Computed values

Within PBE+D4, CaCuOSe (space group Pmmm) is found to have a heat of formation of -1.03 eV/atom.
Within PBEsol, Hf2O6PbSr (space group Pmm2, no. 25) (remark: doubtful: it includes the strain energy of another functional's geometry) is found to have a heat of formation of -2.96 eV/atom.
Within PBEsol, Sr2HfTiO6 (space group Pmm2) is found to have a heat of formation of -3.29 eV/atom.
Within PBE, hexagonal WSi2 (space group P6222) (remark: doubtful: it includes the strain energy of another functional's geometry) is found to have a heat of formation of -0.26 eV/atom. Experimentally, WSi2 (MoSi2-type, C11b, I4/mmm) has a formation enthalpy of -92 kJ/mol (298 K).
Mg3CuO4 (space group Cm) was studied in r2SCAN (remark: doubtful: it includes the strain energy of another functional's geometry), where its heat of formation equals -2.38 eV/atom.
Within PBE+U, SnMn3O7 (space group P21/m) is found to have a heat of formation of -1.76 eV/atom.
BeFe2V (space group Fm-3m, no. 225) was studied in LDA, where its heat of formation equals -0.35 eV/atom.
Within LDA, As6B3Ga2Sb (space group P3m1, no. 156) is found to have a heat of formation of 0.24 eV/atom.